DFT results

crystal & space group & lab value & functional & result \\
\hline
olivine-type LuNaGeO₄ & - & - & DFT-r2SCAN & ρ 5.96 g cm⁻³; energy above the convex hull of competing phases -34 meV atom⁻¹; E_coh 5.62 eV per atom \\
Mg3SiO4F2 & Pnma & density = 3.194 g/cm³ (fluor-norbergite, X-ray density) & DFT-r2SCAN & ρ 3.21 g cm⁻³; energy above the convex hull of competing phases -5 meV atom⁻¹; E_coh 5.61 eV per atom \\
LiBrF₂ & C2/m, no. 12 & - & r2SCAN+rVV10 & ρ 3.73 g cm⁻³; energy above the convex hull of competing phases 143 meV atom⁻¹; E_coh 3.01 eV per atom \\
MgLi₄Sb & P6/mmm, no. 191 & - & DFT-PBEsol & ρ 2.62 g cm⁻³; N(E_F) 0.18 per eV per atom \\